Calculated properties

- calcium nitride (Ca3N2) in R-3c, #167: r2SCAN meta-GGA B/G ratio 1.87, speed of longitudinal sound waves 6.97 km s⁻¹, transverse wave speed c_T 3.89 km s⁻¹, average speed of sound 4.33 km s⁻¹, Debye temperature θ_D 491 K, minimum phonon thermal conductivity 1.2 W/(m K)
- PrCr2B6 in Immm, #71: r2SCAN meta-GGA unscreened plasma frequency 2.86 eV, RMS Fermi velocity 3.00 ×10⁵ m/s, ρλ 19.9 ×10⁻¹⁶ Ω m², minimum plasma frequency 2.46 eV, maximum Drude plasma frequency 3.25 eV, ρλ product along the best axis 15.7 ×10⁻¹⁶ Ω m²